Computed values

Crystal  Space group  Method  v_t (polycrystal) [km s⁻¹]  Debye temperature from elastic constants [K]
Au₉Cu₂Ag  Cmmm  PET-OMat-S (machine-learned potential)  0.995  131.3